Calculated properties

DFT (r2SCAN) predicts that CsCu4P2 (R-3m) has a heat of formation of -0.2 eV atom⁻¹.